First-principles data

When IrRu3 (space group No. 25) ((001)-plane biaxial strain: +4.5%) is calculated with DFT (PBE), the longest Ir–X distance (X = first-shell neighbor) is 2.851 Å and the relative change in the (001) interplanar spacing is -2.536 %.